DFT results

YIn₂Sc₃N₆ (Amm2) by r²SCAN → hole mass (harmonic mean over directions) 0.414 m_e